{"formula": "tetragonal Mn5Co3As2", "sg": "P42/mmc", "xc": "r²SCAN", "transport spin polarization for the optimal current direction [%]": 0.0, "max. AM spin splitting [eV]": 0.44, "mean altermagnetic spin-splitting energy ⟨ΔE⟩ [eV]": 0.095, "stabilization energy of the best altermagnetic state over the best non-altermagnetic state [meV per magnetic atom]": 12.3}
{"formula": "rhombohedral YCu3Te3", "sg": "R-3", "xc": "r²SCAN", "formation energy [eV/atom]": -0.61}
{"formula": "tetragonal ZnMnS2", "sg": "I-42d", "xc": "PBE", "maximum local magnetic moment [Bohr magnetons]": 3.90, "magnetic polarization J [T]": 0.00, "energy of the lowest non-ferromagnetic order relative to the ferromagnetic state [meV per magnetic atom]": -190}
{"formula": "tetragonal Cs2SrCaBr6", "sg": "I4/m", "xc": "HSE06", "computed electronic band gap [eV]": 5.77}